First-principles data

1. CaPdO3 (R-3): TPSS (remark: doubtful: it includes the strain energy of another functional's geometry) formation energy from the elements -1.5 eV atom⁻¹